DFT results

CoNi4Al2Si3 (Amm2), Ag substituting for Ni (next to 2 Al, 6 Ni and 6 Si), 25% Ag by LDA => N(E) within ~0.4 eV of E_F 0.458 states/eV per atom